Calculated properties

1. amorphous InGaZnO4, Zn atom (neighbours O at 2.00, 2.01, 2.03, 2.03 and 2.17 Å; nearest metal In at 3.04 Å; 2.41 Å from the defect) at interstitial H (charge +1; as a hydroxyl; nearest metals Zn at 2.3 Å, Zn at 2.4 Å, Zn at 2.5 Å, In at 2.5 Å and In at 2.7 Å): r2SCAN ΔSCF (remark: not checked against measurements; a learned potential made the glass; without the cell's charged background, about 0.2 eV higher per unit of positive charge) Zn 2p core-level shift (CLS) from the mean Zn binding energy in the pristine film -0.20 eV